NH₄At (#215) / SG4 / conduction-band effective mass 0.22 m_0
Co₄Pd (#164), (101̄0) surface plane, 8.8 Å film / GGA-PBEsol / calculated bandgap 0.00 eV
MgY₃Ir₃Zn₂ (#38) / r²SCAN+SOC / calculated bandgap 0.00 eV
Ge₂C (#119) / vdW-DF3-opt1 (remark: doubtful: the average over energy may be far from the value at the Fermi level itself, and can even change the other way) / density of states within about 0.4 eV of the Fermi energy 0.081 states/eV per atom
TaV2Fe3 (P4/mmm) / r²SCAN+rVV10 / formation energy 0.05 eV/atom
CoAlCl6 (C2), sheet, 3 layers / HLE17 / VBM depth below vacuum 9.22 eV
Nb2Pt9Al (P4/mmm) / HSE / density of states within about 0.4 eV of the Fermi energy 0.532 states/eV per atom
TaTe2Se2 (Pma2) / r²SCAN+rVV10 (remark: doubtful: it includes the strain energy of another functional's geometry) / formation energy -0.42 eV/atom
YbGa (#221), (110) surface plane, 7.5 Å film / r²SCAN / ⟨d_NN⟩ 3.047 Å / distance between the top and bottom atomic planes of the slab 5.093 Å / smallest interatomic separation 3.017 Å
LaYO₃ (#191), (101̄1) surface plane, 16.2 Å film / GGA-PBEsol / calculated bandgap 2.03 eV
Ba₂Ag₃GaAl₄ (#21), La on the Ba site (La_Ba), 1 in 6 / PET-OMat-S (machine-learned potential) / energy of substitution -0.75 eV
BaAu3Ga2 (P6/mmm) / r²SCAN+D4 (remark: doubtful) / density of states within about 0.4 eV of the Fermi energy 0.501 states/eV per atom